Calculated properties

When Y4InAl intermetallic (space group P-6m2) is calculated with r²SCAN, the lowest optical phonon frequency at Γ (imaginary shown as negative) is 71.51 cm^-1. When the lithium tantalum oxide LiTaO3 (space group Pm-3m) is calculated with SOGGA, the lowest optical phonon frequency at Γ (imaginary shown as negative) is -225.1 cm^-1, the mean high-frequency relative permittivity is 5.319, the static refractive index n(0) averaged over directions is 2.306 and the linear birefringence (e-ray index minus o-ray index) is 0.000. When LiTaO3 (R3c) is measured, the electronic permittivity is 4.527 (single crystal, along c, 300 K, polarized infrared reflectivity), the refractive index is 2.18 and the size of the birefringence is 0.002 (stoichiometric composition).